{"formula": "the aqueous equilibrium [RuO(OH)4] + C6H8O7 ⇌ [RuO2(C6H6O7)(H2O)] + 2 H2O", "case": "ligand, in any protonation state: citrate", "xc": "ωB97M-V/C-PCM//B3LYP-D4 with no outer waters", "remark": "not checked against measurements, and ωB97M-V/SMD's mean absolute error on binding constants is 9.3 log units", "log10 of the equilibrium constant at 25 °C": -1.1}
{"formula": "ligand exchange between [VO2(OH)2]⁻ and C6H8O7 yielding [VO(C6H5O7)(OH)(H2O)]⁻ and H2O in aqueous solution", "case": "ligand, in any protonation state: citrate", "xc": "ωB97M-V/SMD//B3LYP-D4 with no outer waters", "remark": "not checked against measurements, and ωB97M-V/SMD's mean absolute error on binding constants is 9.3 log units", "log10 of the equilibrium constant at 25 °C": 2.7, "standard Gibbs energy of reaction at 25 °C [kJ/mol]": -15.7}